Simulation summary

According to DFT (r2SCAN), GdNi2Pd2In (Imm2) has an enthalpy of formation of -0.51 eV atom⁻¹.
At the optB88-vdW level, a (10-10) slab of zirconium copper telluride Zr6CuTe2 (P-62m) (thickness t = 13.1 Å) shows a density of states N(E) averaged over approximately E_F ± 0.2 eV of 1.204 states/eV per atom.
At the M06-2X level, Ag2CdSnTe2SSe (P1) shows a calculated band-gap energy of 3.28 eV.
According to DFT (r2SCAN), intermetallic YTi2Al4(100) (I4/mmm) (thickness t = 3.4 Å) has an E_vac − E_F of 4.50 eV.
At the DFT (r2SCAN) level, Sc4GeTe4 (C2/m) shows a density of states N(E) averaged over approximately E_F ± 0.4 eV of 0.123 states/eV per atom.
According to DFT (r2SCAN), Ga_Sn in nickel gold tin antimonide NiAuSnSb (P3m1) (on 1 of 9 sublattice sites) has a substitution energy E_sub of -0.08 eV.
At the hybrid DFT (HSE06) level, the (100) surface of Cs2PdH4 (P42/mnm) (9.2 Å film) shows a calculated band-gap energy of 3.93 eV.
At the DFT (LDA) level, Nb substituting for Mo in MoIr3 (P63/mmc) (25% Nb) shows a density of states N(E) averaged over approximately E_F ± 0.4 eV of 0.574 states/eV per atom.
At the HISS level, intermetallic Nb4W3Mo4(110) (C2/m) (thickness t = 8.9 Å) (remark: doubtful: it includes the strain energy of another functional's geometry) shows a surface energy σ of 3.43 J m⁻².
According to DFT (r2SCAN), As_Mn in intermetallic MnAl (Pm-3m) (on 1 of 16 sublattice sites) has a density of states N(E) averaged over approximately E_F ± 0.4 eV of 0.531 states/eV per atom, a degree of spin polarisation around E_F of -42.19 %, a total spin magnetic moment of the cell of 47.26 Bohr magnetons and a maximum local spin moment of 3.466 Bohr magnetons.
According to hybrid DFT (HSE06), K2TeI4 (I4/mmm) has a cell length a of 8.357 angstrom and a lattice parameter c of 9.241 angstrom.
At the DFT (PBEsol) level, a (100) slab of barium aluminum germanide Ba3Al2Ge2 (Immm) (thickness t = 4.3 Å) shows an E_vac − E_F of 2.51 eV.
At the DFT (r2SCAN) level, Th2NAsO (P2/m) shows a calculated band-gap energy of 0.95 eV.
According to PBEsol+SOC, intermetallic MnFe4 (I4/mmm) has a density of states N(E) averaged over approximately E_F ± 0.2 eV of 1.033 states/eV per atom, a maximum local spin moment of 2.207 Bohr magnetons and a maximum on-site orbital magnetic moment (absolute value) of 0.047 Bohr magnetons.
According to SG4, intermetallic Sc3NiAl5(10-10) (P-62m) (thickness t = 17.3 Å) has an E_vac − E_F of 3.72 eV.
According to vdW-DF-C09, LaSc3I4Br4 (Cm) (remark: doubtful: the cell and its end members may not have kept one structure) has an energy relative to the composition-weighted average of ScIBr and LaIBr in their P21/m forms of 25.38 meV per atom.
At the PBEsol+DMFT level, Al_Fe in intermetallic ScMnFe4 (F-43m) (on 1 of 16 sublattice sites) shows a maximum long-time d-shell magnetic moment in the paramagnetic phase of 3.700 Bohr magnetons and a largest instantaneous d-shell moment m_inst of 3.827 Bohr magnetons.
At the HISS level, LaYSc2Zn2In2 (P-4m2) (remark: doubtful: the cell and its end members may not have kept one structure) shows an energy relative to the composition-weighted average of YScZnIn and LaScZnIn in their P42/mmc forms of -5.060 meV per atom.
At the DFT (LDA) level, Li6S2Se (I4/mmm) shows a directionally averaged hole effective mass (harmonic mean) of 0.697 m₀.
According to HISS, intermetallic Mg2La4HgSn (Pmmm) has an atomic volume of 30.9 Å^3/atom.
At the hybrid DFT (HSE06) level, intermetallic HfIr2Zn(110) (Fm-3m) (thickness t = 8.8 Å) shows a density of states N(E) averaged over approximately E_F ± 0.2 eV of 0.408 states/eV per atom.
At the DFT (r2SCAN) level, La2CdZnAs2O2 (P-4m2) shows a cell length a of 4.164 angstrom and a lattice parameter c of 9.213 angstrom.
According to HSE06+D3(BJ), neutral V_S (site 1 of 3) in TaSnS3Se (P3m1) (vs. pure elements, 24 atoms/cell) (remark: doubtful: it includes the strain energy of another functional's geometry) has an E_form of 3.08 eV.
At the r²SCAN+rVV10 level, Zn_Pd (next to 6 Hg and 3 La) in intermetallic LaPdHg (P31m) (on 1 of 9 sublattice sites) shows a substitution energy E_sub of 0.73 eV.
According to N12-SX, Sr3CoC3N3(0001) (P63/m) (thickness t = 5.3 Å) has an EA of 1.43 eV.
At the TM level, a (110) slab of indium gallium telluride In2GaTe3 (I4/mmm) (thickness t = 12.1 Å) shows an E_vac − E_F of 4.43 eV.
At the HSE06+D3 level, Al4Se3SCl4 (P3m1) shows a density ρ of 2.763 g/cm3, an average distance from each atom to its closest neighbor of 2.183 angstrom, a cell length a of 7.481 angstrom, a lattice parameter c of 6.431 angstrom, a S–neighbour distance averaged over the 3 closest atoms of 2.313 angstrom and a Se–neighbour distance averaged over the 3 closest atoms of 2.426 angstrom.
At the v2-sregTM level, the calcium yttrium carbide CaYC4 (P4/nmm) shows a calculated band-gap energy of 0.00 eV.
At the HISS level, a two-dimensional crystal of InGa3Se3S shows an ionization potential (IP) of 6.70 eV.
At the DFT (LDA) level, intermetallic PdNiSn (P21/m) (remark: doubtful: it includes the strain energy of another functional's geometry) shows an enthalpy of formation of -0.37 eV atom⁻¹.
According to DFT (PBEsol), intermetallic Ta2Nb5(110) (I4/mmm) (thickness t = 11.6 Å) has a surface energy σ of 2.39 J m⁻².
According to hybrid DFT (HSE06), neutral Te_Mo (next to 6 Te) in WMo3S2Te6 (Imm2) (vs. pure elements, 24 atoms/cell) (remark: doubtful: it includes the strain energy of another functional's geometry) has an E_form of 3.94 eV.